{"compound": "low-cristobalite SiO2(101) (single-silanol coverage: 4.9 nm⁻²)", "system": "band of the bend of OH bonded to Hf and O (the higher in wavenumber of 2 such; one mode per cell) at the reacting site after the step O-HfCl3* + H2O2 → O-HfCl2(OOH)* + HCl (earlier: HfCl4 binds at O-H and loses Cl as HCl), 1.6 nm² cell", "method": "HSE06-D3(BJ)", "remark": "such values missed their lab check in r2SCAN+rVV10; the product may have lower forms", "vibrational frequency in the harmonic approximation [1/cm]": 1302}